Computed values

formula, case, theory, remark, result
solid Li4Na4(OtBu)8, "molecular crystal, space group P21, 4 formula units per primitive cell", rev-vdW-DF2, -, minimum intermolecular C–H distance 2.80 Å; shortest C···C contact between neighboring molecules 3.64 Å; minimum intermolecular Na–C distance 4.34 Å
Mo(acac)3* → Mo(acac)2* + acac* step on molybdenum (110) bearing 1.1 adsorbed acetylacetonate per nm², "1.75 nm² cell, acac: acetylacetonate", harmonic transition-state theory on optB88-vdW//rev-vdW-DF2, "the same calculation in rev-vdW-DF2 missed its lab check on clean surfaces' barriers; the barrier may be far too high, as the path may not begin at the reactant's lowest pose; the layer rearranges into a higher form than its reference, and a lower one may exist; close to its periodic image, so may depend on the cell's size; the search may have missed a lower arrangement of the layer; no saddle, and the path may rise further; may be too fast, as any rise to the separated fragments isn't counted", "log10 of the reactive sticking coefficient at 300 °C, neglecting site blocking by the layer 0.0"